Calculated properties

Within rev-vdW-DF2//r2SCAN+rVV10, the reaction N-H* + butanal → N-(butanal·H)* on β-Si3N4(0001) surface terminated with 6.0 OH nm⁻² and 6.0 NH nm⁻² (slab cell with a surface area of 1.50 nm²) (remark: not checked against measurements; the slab has a lower form) is found to have an annealed-surface reaction energy, separated reactants to adsorbed products of 0.91 eV.
An O atom (bonded to 1 In, 1 Ga and 1 Zn; 3.42 Å from the defect) at interstitial H (charge -1; as H on metal; nearest metals Ga at 1.6 Å, In at 2.6 Å, Zn at 2.7 Å, In at 3.4 Å and Ga at 3.6 Å) in InGaZnO4 (amorphous, low density, 4.75 g/cm³) was studied in DFT-r2SCAN (remark: such values missed their lab check; a learned potential made the glass; usually not the lowest form at this charge), where its oxygen-17 quadrupolar coupling C_Q equals 4.50 MHz and its η (EFG) equals 0.38.
gaseous ZnBr2 (10 Pa in a N2 background of 100 Pa) was studied in unimolecular rate theory on ωB97M-V//PBE0-D3(BJ) (remark: this method missed its lab check on main-group rates), where its upper-limit log10 k_tot (k_tot in s⁻¹), single-step unimolecular dissociation, all channels, 100 °C equals -39.3, its upper-limit log10 k_tot (k_tot in s⁻¹), single-step unimolecular dissociation, all channels, 200 °C equals -28.7, its upper-limit log10 k_tot (k_tot in s⁻¹), single-step unimolecular dissociation, all channels, 300 °C equals -21.9 and its upper-limit log10 k_tot (k_tot in s⁻¹), single-step unimolecular dissociation, all channels, 400 °C equals -17.1.
Within PBEsol on HSE06 geometries, interstitial W in monoclinic HfO2 (P21/c) (charge +1, spin 1/2, about C1 symmetry, nucleus: W with 6 O at 2.09 to 2.21 Å and 4 Hf at 2.59 to 2.84 Å, part of the defect and with the most spin) (remark: transition-metal guests' couplings missed their lab check; the orbital term is left out, and may be large; the isotropic part lacks core polarization) is found to have an anisotropic ¹⁸³W hyperfine coupling constant b (A∥ = a + 2b) of 17.5 MHz.
HfCl4 adsorbed on a full inhibitor layer of ethanol (bound by EtOH + OH* → C2H5O* + H2O; 5.4 per nm²) on a-Al2O3 with a surface OH coverage of 7.2 per nm² (slab cell with a surface area of 1.11 nm²) was studied in optB88-vdW//r2SCAN+rVV10 (remark: not checked against measurements; one patch of a glass that a learned potential made; the slab has a lower form), where its energy of molecular adsorption, with negative values meaning bound equals -0.97 eV.
Within DFT-r2SCAN, fcc elemental lithium (geometry optimized at the r²SCAN level) is found to have a Fermi velocity averaged over the Fermi surface of 9.33 ×10⁵ m/s.
The reaction 1/2 O2(g) → O(surface) on O-covered Ru(0001) at a coverage of 11.9 O atoms/nm², starting from the clean surface (A = 0.76 nm² per surface cell) was studied in RPBE//r2SCAN+rVV10 (remark: r2SCAN+rVV10 missed its lab check), where its mean energy of reaction for building up this coverage from zero equals -2.04 eV and its average reaction energy from 7.9 per nm² to this coverage equals -1.55 eV.
Within rev-vdW-DF2, WF6 (tungsten(VI) fluoride) (Pnma) (remark: has imaginary modes) is found to have a nearest-neighbour F-F distance of 2.615 Å and a shortest fluorine-tungsten distance of 1.851 Å.
a 5-layer stack of BN in Ab Ca Bc Ca Ab stacking (registry given bottom first, anions in caps) was studied in HSE06 on r2SCAN+rVV10 geometries (remark: not checked against measurements), where its atom-averaged electrostatic potential of layer 2 minus that of layer 1 (counting from the bottom) equals -91.1 mV, its atom-averaged electrostatic potential of layer 3 minus that of layer 2 (counting from the bottom) equals -113.5 mV, its atom-averaged electrostatic potential of layer 4 minus that of layer 3 (counting from the bottom) equals 113.5 mV and its atom-averaged electrostatic potential of layer 5 minus that of layer 4 (counting from the bottom) equals 91.1 mV.
Within CCSD(T)//ωB97X-D3(BJ), the gas-phase ion-pair formation e⁻ + HN3 → N2H⁻ (as loosely held pieces) + N⁺ + e⁻ (parent molecule: hydrazoic acid) (remark: not checked against measurements) is found to have a thermodynamic threshold (T = 0 K) of 17.60 eV.
Within transition-state theory on optB88-vdW//r2SCAN+rVV10, the reaction SiMe3(OMe) → C4H11OSi* + H* (by C-H scission; SiMe3(OMe) = methoxytrimethylsilane) on bare Mo(110) (1.12 nm² cell, gas at 10 Pa) (remark: r2SCAN+rVV10 missed its lab check on sticking probabilities; assumes that the H is carried off; with estimated vibrations) is found to have a lg(r_net / s⁻¹) per site, competing pathways excluded, T = 150 °C of 4.3, a lg(r_net / s⁻¹) per site, competing pathways excluded, T = 250 °C of 3.8, a lg(r_net / s⁻¹) per site, competing pathways excluded, T = 350 °C of 3.1 and a lg(r_net / s⁻¹) per site, competing pathways excluded, T = 450 °C of 2.6.
A surface Si atom (bonded to 3 O, and to O of the adsorbate; 1.5 Å below the adsorbate-free surface's top heavy atom) beside reacted O2 (turned into CH3O2 (with CH3 from the slab, on Si)) on a-SiO2 with CH3 bonded to surface Si at 4.1 groups/nm² (at a coverage of 0.69/nm²) was studied in r2SCAN on r2SCAN+rVV10 geometries (remark: one small patch, and a learned potential made the glass; other products may be lower), where its ground-state Bader charge of Si equals 3.20 e and its Bader charge on core-ionised Si, counting the hole's positive charge equals 3.42 e.